Relaxed structures from a DFT study of CH3 adsorbed on Mo(110) precovered with 12.5 CO per nm²

They can include metastable forms and reference structures, such as a clean host or a free molecule. Learned potentials proposed many of the starting structures, and made any amorphous part.

A slab (C15H3Mo64O14), relaxed in rev-vdW-DF2 with the first 32 atoms held:
96
Lattice="10.9074 0 0 -3.6358 10.2836 0 0 0 22.5" pbc="T T F"
Mo 0 0 6
Mo 2.727 0 6
Mo 5.454 0 6
Mo 8.181 0 6
Mo -0.909 2.571 6
Mo 1.818 2.571 6
Mo 4.545 2.571 6
Mo 7.272 2.571 6
Mo -1.818 5.142 6
Mo 0.909 5.142 6
Mo 3.636 5.142 6
Mo 6.363 5.142 6
Mo -2.727 7.713 6
Mo 0 7.713 6
Mo 2.727 7.713 6
Mo 5.454 7.713 6
Mo 0.909 1.285 8.226
Mo 3.636 1.285 8.226
Mo 6.363 1.285 8.226
Mo 9.089 1.285 8.226
Mo 0 3.856 8.226
Mo 2.727 3.856 8.226
Mo 5.454 3.856 8.226
Mo 8.181 3.856 8.226
Mo -0.909 6.427 8.226
Mo 1.818 6.427 8.226
Mo 4.545 6.427 8.226
Mo 7.272 6.427 8.226
Mo -1.818 8.998 8.226
Mo 0.909 8.998 8.226
Mo 3.636 8.998 8.226
Mo 6.363 8.998 8.226
Mo -0.001 0.008 10.449
Mo -0.903 2.57 10.442
Mo 1.826 2.565 10.443
Mo 4.546 2.569 10.449
Mo 7.267 2.57 10.445
Mo 6.362 5.147 10.441
Mo 3.638 5.151 10.438
Mo 5.454 7.726 10.443
Mo 8.166 7.728 10.434
Mo 8.17 0.001 10.453
Mo 0.909 5.119 10.471
Mo -1.813 5.157 10.465
Mo -0.012 7.686 10.475
Mo 2.722 7.708 10.452
Mo -0.909 10.281 10.452
Mo 1.807 10.281 10.454
Mo -0.919 6.407 12.623
Mo 0.903 1.317 12.687
Mo 3.628 1.286 12.695
Mo 6.355 1.292 12.689
Mo 9.103 1.302 12.69
Mo 2.744 3.823 12.667
Mo 5.454 3.842 12.68
Mo 8.185 3.85 12.67
Mo 0.049 3.9 12.651
Mo 1.812 6.386 12.729
Mo 4.541 6.409 12.689
Mo 7.264 6.415 12.68
Mo -1.815 8.981 12.677
Mo 0.915 8.988 12.693
Mo 3.65 9.011 12.693
Mo 6.37 8.994 12.682
C 9.003 3.229 14.417
C 0.234 5.498 14.385
C 8.098 5.776 14.403
C 5.503 5.944 14.431
C 3.078 6.021 14.378
C -0.929 8.438 14.42
C 7.263 8.442 14.43
C 9.877 0.708 14.47
C 4.375 0.787 14.517
C 7.127 0.774 14.495
C 1.623 0.872 14.538
C 6.072 3.285 14.534
C 1.775 8.507 14.462
C 4.524 8.55 14.472
C 3.073 3.308 14.609
H 0.369 4.417 14.697
H 1.071 5.984 14.911
H -0.615 5.85 14.989
O 8.325 5.702 15.547
O 9.995 0.568 15.618
O 7.279 0.68 15.643
O 9.271 3.167 15.552
O 3.081 5.946 15.552
O 5.664 5.872 15.584
O -0.769 8.228 15.557
O 7.423 8.315 15.577
O 1.933 8.391 15.61
O 4.688 8.436 15.616
O 1.771 0.719 15.678
O 4.524 0.686 15.664
O 6.221 3.188 15.68
O 3.153 3.194 15.757

A slab (C15H3Mo64O14), relaxed in rev-vdW-DF2 with the first 32 atoms held:
96
Lattice="10.9074 0 0 -3.6358 10.2836 0 0 0 22.5" pbc="T T F"
Mo 0 0 6
Mo 2.727 0 6
Mo 5.454 0 6
Mo 8.181 0 6
Mo -0.909 2.571 6
Mo 1.818 2.571 6
Mo 4.545 2.571 6
Mo 7.272 2.571 6
Mo -1.818 5.142 6
Mo 0.909 5.142 6
Mo 3.636 5.142 6
Mo 6.363 5.142 6
Mo -2.727 7.713 6
Mo 0 7.713 6
Mo 2.727 7.713 6
Mo 5.454 7.713 6
Mo 0.909 1.285 8.226
Mo 3.636 1.285 8.226
Mo 6.363 1.285 8.226
Mo 9.089 1.285 8.226
Mo 0 3.856 8.226
Mo 2.727 3.856 8.226
Mo 5.454 3.856 8.226
Mo 8.181 3.856 8.226
Mo -0.909 6.427 8.226
Mo 1.818 6.427 8.226
Mo 4.545 6.427 8.226
Mo 7.272 6.427 8.226
Mo -1.818 8.998 8.226
Mo 0.909 8.998 8.226
Mo 3.636 8.998 8.226
Mo 6.363 8.998 8.226
Mo -0.001 0.008 10.449
Mo -0.904 2.57 10.442
Mo 1.826 2.565 10.443
Mo 4.546 2.569 10.449
Mo 7.266 2.57 10.445
Mo 6.361 5.147 10.44
Mo 3.638 5.151 10.437
Mo 5.454 7.726 10.443
Mo 8.167 7.727 10.435
Mo 8.17 0.001 10.453
Mo 0.909 5.119 10.471
Mo -1.813 5.157 10.465
Mo -0.012 7.686 10.475
Mo 2.721 7.708 10.452
Mo -0.909 10.281 10.452
Mo 1.806 10.281 10.454
Mo -0.917 6.407 12.625
Mo 0.904 1.316 12.687
Mo 3.628 1.286 12.695
Mo 6.355 1.292 12.689
Mo 9.103 1.303 12.691
Mo 2.744 3.822 12.666
Mo 5.453 3.843 12.68
Mo 0.048 3.9 12.652
Mo 8.185 3.851 12.67
Mo 1.812 6.387 12.728
Mo 4.54 6.41 12.689
Mo 7.264 6.416 12.68
Mo -1.815 8.981 12.677
Mo 0.915 8.988 12.693
Mo 3.649 9.012 12.692
Mo 6.369 8.995 12.682
C 8.999 3.232 14.418
C 0.235 5.495 14.388
C 8.098 5.779 14.405
C 5.504 5.946 14.432
C 3.079 6.024 14.378
C -0.928 8.438 14.42
C 7.263 8.444 14.43
C 9.879 0.712 14.47
C 4.376 0.79 14.517
C 7.129 0.778 14.495
C 1.625 0.869 14.537
C 6.066 3.287 14.535
C 1.776 8.51 14.461
C 4.525 8.553 14.471
C 3.068 3.31 14.609
H 0.373 4.413 14.694
H 1.07 5.98 14.917
H -0.615 5.84 14.992
O 8.326 5.705 15.549
O 9.998 0.573 15.618
O 7.281 0.684 15.643
O 9.265 3.169 15.554
O 3.081 5.95 15.553
O 5.665 5.875 15.584
O -0.767 8.227 15.557
O 7.423 8.318 15.577
O 1.935 8.395 15.61
O 4.688 8.44 15.616
O 1.773 0.717 15.678
O 4.525 0.689 15.664
O 6.214 3.19 15.682
O 3.146 3.196 15.757

A slab (C15H3Mo64O14), relaxed in rev-vdW-DF2 with the first 32 atoms held:
96
Lattice="10.9074 0 0 -3.6358 10.2836 0 0 0 22.5" pbc="T T F"
Mo 0 0 6
Mo 2.727 0 6
Mo 5.454 0 6
Mo 8.181 0 6
Mo -0.909 2.571 6
Mo 1.818 2.571 6
Mo 4.545 2.571 6
Mo 7.272 2.571 6
Mo -1.818 5.142 6
Mo 0.909 5.142 6
Mo 3.636 5.142 6
Mo 6.363 5.142 6
Mo -2.727 7.713 6
Mo 0 7.713 6
Mo 2.727 7.713 6
Mo 5.454 7.713 6
Mo 0.909 1.285 8.226
Mo 3.636 1.285 8.226
Mo 6.363 1.285 8.226
Mo 9.089 1.285 8.226
Mo 0 3.856 8.226
Mo 2.727 3.856 8.226
Mo 5.454 3.856 8.226
Mo 8.181 3.856 8.226
Mo -0.909 6.427 8.226
Mo 1.818 6.427 8.226
Mo 4.545 6.427 8.226
Mo 7.272 6.427 8.226
Mo -1.818 8.998 8.226
Mo 0.909 8.998 8.226
Mo 3.636 8.998 8.226
Mo 6.363 8.998 8.226
Mo -0.001 0.008 10.45
Mo -0.904 2.57 10.442
Mo 1.826 2.565 10.443
Mo 4.545 2.569 10.449
Mo 7.266 2.57 10.445
Mo 6.361 5.147 10.44
Mo 3.638 5.151 10.437
Mo 5.454 7.727 10.443
Mo 8.166 7.728 10.435
Mo 8.17 0.001 10.453
Mo 0.909 5.119 10.471
Mo -1.814 5.157 10.465
Mo -0.012 7.686 10.475
Mo 2.721 7.708 10.452
Mo -0.909 10.281 10.452
Mo 1.806 10.281 10.454
Mo -0.918 6.405 12.625
Mo 0.903 1.316 12.687
Mo 3.628 1.286 12.695
Mo 6.354 1.293 12.689
Mo 9.102 1.304 12.691
Mo 2.742 3.821 12.666
Mo 5.452 3.842 12.679
Mo 0.047 3.9 12.651
Mo 8.183 3.851 12.67
Mo 1.812 6.386 12.728
Mo 4.539 6.41 12.689
Mo 7.263 6.416 12.68
Mo -1.815 8.98 12.677
Mo 0.915 8.988 12.693
Mo 3.649 9.013 12.692
Mo 6.369 8.995 12.682
C 8.992 3.232 14.421
C 0.231 5.494 14.387
C 8.1 5.782 14.404
C 3.084 6.025 14.378
C 5.508 5.951 14.431
C -0.928 8.436 14.42
C 7.263 8.447 14.431
C 9.877 0.715 14.471
C 4.374 0.791 14.518
C 7.126 0.781 14.497
C 1.623 0.862 14.537
C 6.057 3.289 14.538
C 1.775 8.51 14.462
C 4.525 8.558 14.473
C 3.052 3.308 14.611
H 0.368 4.412 14.694
H 1.077 5.976 14.901
H -0.607 5.844 15.006
O 8.328 5.709 15.548
O 9.995 0.576 15.62
O 7.278 0.688 15.644
O 9.256 3.17 15.556
O 3.085 5.949 15.552
O 5.668 5.88 15.584
O -0.768 8.224 15.556
O 7.423 8.321 15.578
O 1.934 8.394 15.61
O 4.688 8.445 15.617
O 1.771 0.708 15.677
O 4.521 0.69 15.665
O 6.202 3.191 15.685
O 3.125 3.193 15.759
